DFT results

monolayer WSSe stacked on monolayer PbI2 / r2SCAN+rVV10 / binding energy per unit area: 12.00 meV Å⁻² / interface spacing: 3.653 angstrom / interface dipole Δ: 0.037 eV
orthorhombic YCuS2(100)/hexagonal ZnS(10-10) [4H polytype] interface / r2SCAN+rVV10 / ideal work of separation: 0.59 J/m^2 / shortest film–substrate distance: 2.33 angstrom / interface dipole Δ: -0.03 eV
monoclinic Nb2O5(111)/monoclinic ScTaO4(010) interface / r2SCAN+rVV10 / ideal work of separation: 1.06 J/m^2 / shortest film–substrate distance: 2.08 angstrom / interface dipole Δ: 0.39 eV
tetragonal Nb5Te4(110)/TiO2(100) (P42/mnm) interface / r2SCAN+rVV10 / shortest film–substrate distance: 2.18 angstrom / interface dipole Δ: -1.41 eV
Y0.5La0.5ScO3/LaScO3 interface, strained to KTaO3 (001) / a dielectric-dependent hybrid+SOC / valence band offset E_v(Y0.5La0.5ScO3) − E_v(LaScO3): -0.030 eV / theoretical bandgap of Y0.5La0.5ScO3: 6.321 eV / theoretical bandgap of LaScO3: 6.200 eV
monolayer MoSTe stacked on monolayer phosphorene / HSE06 with r2SCAN's spin-orbit shift / theoretical bandgap of phosphorene: 1.554 eV / theoretical bandgap of MoSTe: 1.490 eV
In0.0625Al0.625Ga0.3125As0.8125P0.1875/In0.125Al0.0625Ga0.8125As interface, strained to GaAs (001) / HSE06+SOC / conduction band offset E_c(In0.125Al0.0625Ga0.8125As) − E_c(In0.0625Al0.625Ga0.3125As0.8125P0.1875): -0.305 eV / valence band offset E_v(In0.0625Al0.625Ga0.3125As0.8125P0.1875) − E_v(In0.125Al0.0625Ga0.8125As): -0.460 eV / theoretical bandgap of In0.0625Al0.625Ga0.3125As0.8125P0.1875: 1.952 eV / theoretical bandgap of In0.125Al0.0625Ga0.8125As: 1.188 eV
R-3m NaErS2(10-14) on Fm-3m BaS(100) / r2SCAN+rVV10 / ideal work of separation: 0.44 J/m^2 / shortest film–substrate distance: 2.96 angstrom / interface dipole Δ: 0.78 eV
brookite-structured TiO2(110) covered by Au(001) / r2SCAN+rVV10 (remark: this method failed a lab check: a work of adhesion's change between two substrates) / ideal work of separation: 0.63 J/m^2 / adhesion work (no more than twice the surface energy of the metal): 0.63 J/m^2 / Young's contact angle: 123 °; vs experiment: Au on TiO2: work of adhesion = 0.54 J/m² ((110) face, solid metal particles, ultrahigh vacuum, GISAXS particle shape)
P42/mnm MgF2(100) on Pnnm InS(010) / r2SCAN+rVV10 / ideal work of separation: 0.72 J/m^2 / shortest film–substrate distance: 2.25 angstrom / interface dipole Δ: -0.19 eV
cubic YSe(100)/orthorhombic Cu3Sn(001) interface / r2SCAN+rVV10 / ideal work of separation: 1.42 J/m^2 / shortest film–substrate distance: 2.92 angstrom / V_CPD: -1.77 eV
Ir2Si on Si(001), with segregated P / r2SCAN with HSE06 band edges (remark: this method failed its lab check) / Schottky barrier to the conduction band: 0.62 eV / Schottky barrier to the valence band: 0.50 eV
O-terminated diamond(111)–ZrGa2 interface / r²SCAN / interface energy: -4.78 J/m^2
CdSe0.5S0.5/InAs interface, strained to CdS0.625Te0.375 (110) / HSE06+SOC / valence band offset E_v(CdSe0.5S0.5) − E_v(InAs): -0.996 eV / theoretical bandgap of CdSe0.5S0.5: 1.539 eV / theoretical bandgap of InAs: 0.249 eV
crystalline Ta3Zr in contact with a-HfO2, interfacial oxygen 7 nm⁻² / r²SCAN (remark: a learned potential made the glass; this method failed its lab check) / WF_eff: 3.647 eV
hexagonal YCu5(0001)/bcc Ta(110) interface / r2SCAN+rVV10 / ideal work of separation: 3.84 J/m^2 / shortest film–substrate distance: 2.50 angstrom / V_CPD: -0.35 eV
a-Hf0.6La0.4O1.54N0.17–4H-SiC interface / r2SCAN with hybrid band edges (remark: a learned potential made the glass; this method failed a lab check: barrier for electrons) / conduction band offset (Hf0.6La0.4O1.54N0.17 relative to 4H-SiC): 0.445 eV
Ge(001)–CaSn3 interface / r²SCAN / interface energy: 0.17 J/m^2
Fd-3m Si(100) on P-3m1 La2O2Se(01-11) / r2SCAN+rVV10 with HSE06 band edges / valence band offset E_v(Si) − E_v(La2O2Se): 1.80 eV / conduction band offset E_c(Si) − E_c(La2O2Se): -0.35 eV
Ta2Ni on β-Ga2O3(100) / r²SCAN / interface energy: 0.21 J/m^2
amorphous Al2O3 on InAlAs2 / dielectric-dependent PBE0 (remark: a learned potential made the glass; this method failed its lab check) / theoretical band-gap energy of the gate insulator: 7.250 eV
rhombohedral BaTiO3(11-20)/cubic PbS(100) interface / r2SCAN+rVV10 / ideal work of separation: 0.53 J/m^2 / shortest film–substrate distance: 2.42 angstrom / interface dipole Δ: -0.02 eV
cubic SrTiO3(110) with a NiAs-type RhTe(10-10) overlayer / r2SCAN+rVV10 with HSE06 band edges (remark: this method failed a lab check: a barrier's change between two metals on one substrate) / Schottky barrier to the conduction band: 1.56 eV / Schottky barrier to the valence band: 1.77 eV
orthorhombic BaCu2Se2(001)/orthorhombic AlGaN2(010) [wurtzite (10-10)] interface / r2SCAN+rVV10 / ideal work of separation: 1.56 J/m^2 / shortest film–substrate distance: 1.90 angstrom / interface dipole Δ: 0.02 eV
InGaAs2(001)–ScRh interface / r2SCAN with HSE06 band edges (remark: this method failed its lab check) / Schottky barrier to the conduction band: -0.35 eV / Schottky barrier to the valence band: 0.87 eV
Ca-terminated CaZrO3(010) covered by Cu3Au(111) / r2SCAN+rVV10 / equilibrium interface separation d_eq: 2.33 angstrom
half-Heusler YNiSb(100) with a cubic YSb(100) overlayer / r2SCAN+rVV10 with HSE06 band edges (remark: this method failed a lab check: a barrier's change between two metals on one substrate) / Schottky barrier to the conduction band: 0.28 eV / Schottky barrier to the valence band: 0.12 eV
a-B0.6Ba0.4O1.11N0.12–Si interface / dielectric-dependent PBE0 (remark: a learned potential made the glass; this method failed its lab check) / theoretical band-gap energy of the gate insulator: 6.513 eV
cubic Cu3NbSe4(110) with a tetragonal Pd4S(100) overlayer / r2SCAN+rVV10 with HSE06 band edges (remark: this method failed a lab check: a barrier's change between two metals on one substrate) / Schottky barrier to the conduction band: 0.79 eV / Schottky barrier to the valence band: 1.36 eV
Sb2Te3 on WSi2N4 / r2SCAN+rVV10 with HSE06 band edges / conduction band offset E_c(Sb2Te3) − E_c(WSi2N4): -1.456 eV
rhombohedral CdCN2(01-12) with a tetragonal MoO2(001) overlayer / r2SCAN+rVV10 with HSE06 band edges (remark: this method failed a lab check: a barrier's change between two metals on one substrate) / Schottky barrier to the conduction band: 1.32 eV / Schottky barrier to the valence band: 2.28 eV
PbPd in contact with a-ZrO2 / r2SCAN with HSE06 band edges (remark: a learned potential made the glass; doubtful) / Schottky barrier to the valence band: 3.71 eV